First-principles data

Crystal & Symmetry & Functional & Permittivity at 633 nm (ε1) & Permittivity at 633 nm (ε2) \\
\hline
TaNb2Mo3 & No. 123 & r²SCAN & -3.4 & 18 \\